Crystal & System & Theory & Remark & Result \\
\hline
bare NiAl(110) & reaction Hf(NMe2)4 → C8H23HfN4* + H* (by C-H scission; Hf(NMe2)4 = tetrakis(dimethylamido)hafnium), 0.92 nm² cell, gas at 10 Pa & transition-state theory on r2SCAN+rVV10 & this method missed its lab check on sticking probabilities; crowded by its periodic images; with estimated vibrations & activation energy for reaction out of the adsorbed state from the Arrhenius equation at 250 °C 0.79 eV; log10 of the prefactor of the reaction from the adsorbed state in s⁻¹ at 250 °C 13.0; common logarithm of the forward reaction rate coefficient (per second, from the adsorbed state) at 250 °C 5.4; log10 of the rate constant of the reverse reaction in s⁻¹ at 250 °C 6.5; log10 of the reactive uptake coefficient at 250 °C 0.0 \\
tetragonal germanium dioxide & hydrogen-arsenic pair (H_{i}–As_{Ge}), charge 0, atom: As with 6 O at 1.86 to 2.31 Å, part of the defect & PBEsol ΔSCF on r2SCAN geometries & such values missed their lab check & As 3d BE shift referenced to the arsenic-on-germanium defect with charge +1 -2.16 eV \\
the gas-phase reaction SiH3(nPr) → SiH2 + C3H8 & - & CCSD(T)//PBE0-D3(BJ) & - & heat of reaction at 298 K (ΔH, negative if exothermic) 218.7 kJ mol⁻¹ \\
Al(C2H5)3F* + RuF4* → Al(C2H5)2F* + Ru(C2H5)F4* on RuAl(100) (Al termination) & - & rev-vdW-DF2 & the barrier may be too low, as DFT didn't follow the whole path & Al–C distance in the transition state, breaking bond 2.28 Å; C–Ru distance in the transition state, forming bond 2.41 Å; imaginary frequency of the transition state (magnitude, rigid slab) 441 cm^-1; total net Bader charge of the adsorbed species in the TS geometry -3.33 e; ΔZPE‡ (forward) 0.00 eV \\